DFT results

compound; symmetry; system; theory; result
La2Sn2Ge; Cmcm; -; DFT-r2SCAN; mean atomic volume 29.4 Å3/atom
Ni5PbGe; P4/mmm; lattice fixed to that of Pt5PbGe; DFT-r2SCAN; "C33 42.61 GPa; C44 14.73 GPa; VRH Poisson's ratio 0.211; vL (polycrystal) 2.574 km s⁻¹; isotropic aggregate VS 1.558 km s⁻¹; Debye temperature ΘD from the average sound velocity 199.9 K"
RbReF6; R-3; lattice fixed to that of CsReF6; DFT-PBEsol; "average nearest-neighbour interatomic distance 2.045 Å; mean distance between the rubidium site and the 12 closest atoms 3.188 Å"
Fe10InSn; C2/m; -; DFT-r2SCAN; mean atomic volume 13.2 Å3/atom
TaRuCo; P63/mmc; -; PET-OMat-S (machine-learned potential); bulk modulus B0 242 GPa
MgHgBeS3; P3m1; -; DFT-PBEsol; softest optical mode frequency at q = 0 (negative if unstable) 14.63 cm-1
Sr2Au2Bi; P4/mbm; -; DFT-HSE06; calculated band gap Eg 0.00 eV
In5AlP3Sb3; Amm2; -; DFT-r2SCAN; longest P bond length in the first coordination shell 2.978 Å
RuCo5Cu2; Immm; -; DFT-r2SCAN; calculated band gap Eg 0.00 eV
Gd6CoTe2; P-62m; -3% uniaxial strain along [0001]; MACE-MPA-0 (machine-learned potential); "strain energy Es 5.792 meV/atom; σ_uniaxial (tensile > 0) -2.321 GPa"
SrZnBiF; P4/nmm; -; N12; mean atomic volume 22.4 Å3/atom
Cu4AlGa2BS8; C2; under biaxial strain of -1% in the (001) plane; DFT-r2SCAN; "strain energy Es 2.072 meV/atom; average in-plane stress (σxx + σyy)/2 (tensile > 0) -1.802 GPa"